Simulation summary

AgCu$_{3}$O$_{2}$ (space group Cmce, orthorhombic), -2% biaxial strain in the (001) plane
functional: r2SCAN+D3(BJ)
hole effective mass m$_{h}$* harmonically averaged over directions: 0.530 m_e

Bi$_{5}$SbTe$_{9}$, two-dimensional structure, +0.5% biaxial strain in its plane
functional: r2SCAN+rVV10
hole effective mass m$_{h}$* harmonically averaged over directions: 0.902 m_e

ordered CuAl$_{0.5}$Ga$_{0.5}$O$_{2}$ (space group P$\bar{3}$m1, trigonal)
functional: PBE+U
remark: doubtful
hole effective mass m$_{h}$* harmonically averaged over directions: 2.630 m_e

CdHgZnTe$_{3}$ (space group Imm2, orthorhombic)
functional: revPBE
remark: doubtful: the gap is so narrow that the bands may be inverted
hole effective mass m$_{h}$* harmonically averaged over directions: 0.072 m_e

laurite (RuS$_{2}$), at 6 GPa
functional: GLLB-SC
remark: doubtful
hole effective mass m$_{h}$* harmonically averaged over directions: 1.100 m_e

ordered Sc$_{0.75}$In$_{0.25}$N (space group R$\bar{3}$m, rhombohedral)
functional: DFT-PBE
hole effective mass m$_{h}$* harmonically averaged over directions: 0.403 m_e
isotropic shear modulus μ (Hill approximation): 123.1 GPa
Hill Young's modulus E$_{H}$: 303.6 GPa
elastic stiffness c11: 382.6 GPa
elastic stiffness c12: 102.1 GPa

YPb$_{2}$TaO$_{6}$ (space group Amm2, orthorhombic)
functional: DFT-PBEsol
hole effective mass m$_{h}$* harmonically averaged over directions: 0.744 m_e

MoSe$_{2}$, two-dimensional structure, +2.25% biaxial strain in its plane
functional: DFT (LDA)
hole effective mass m$_{h}$* harmonically averaged over directions: 2.529 m_e

Ga$_{2}$AlSb$_{3}$ (space group P3m1, trigonal)
functional: GLLB-SC
hole effective mass m$_{h}$* harmonically averaged over directions: 0.086 m_e

ordered W$_{0.5}$Mo$_{0.5}$S$_{0.5}$Se$_{1.5}$ (space group Pmn2$_{1}$, orthorhombic), -1% biaxial strain in the (010) plane
functional: GFN1-xTB (tight binding)
hole effective mass m$_{h}$* harmonically averaged over directions: 1.214 m_e

ordered Mg$_{0.6}$Zn$_{0.4}$S (space group I4/mmm, tetragonal)
functional: DFT-PBEsol
remark: doubtful
hole effective mass m$_{h}$* harmonically averaged over directions: 0.638 m_e

SeBr (space group Aea2), at 6 GPa
functional: rev-vdW-DF2
hole effective mass m$_{h}$* harmonically averaged over directions: 0.507 m_e